CBr2O4 (space group Pna21); r2SCAN+rVV10; energy of formation: -0.42 eV/atom
CoCu8Pt4Ru (space group P2/m); DFT (r2SCAN) (remark: doubtful: it includes the strain energy of another functional's geometry); energy of formation: -0.02 eV/atom
IrSiZr (space group P-62m); DFT (r2SCAN); volume: 16.0 Å³/atom
Au2FeN2Ni5 (space group I4/mmm); DFT (r2SCAN) (remark: doubtful); energy of formation: -0.10 eV/atom